DFT results

MACE-MPA-0+D3(BJ) (machine-learned potential) gives Hg₃Zn₂S₅ [R3m] a lowest optical-branch frequency at the BZ center (negative for an imaginary mode) of 16.87 cm^-1.